{"formula": "rhombohedral Na₃Ag₃W₂O₆F₆", "sg": "#148", "xc": "r2SCAN+rVV10", "rigidity modulus [GPa]": 15, "Young's modulus [GPa]": 41}
{"formula": "rhombohedral Co₄AlSi₃", "sg": "#146", "xc": "r²SCAN", "rigidity modulus [GPa]": 130, "Young's modulus [GPa]": 325}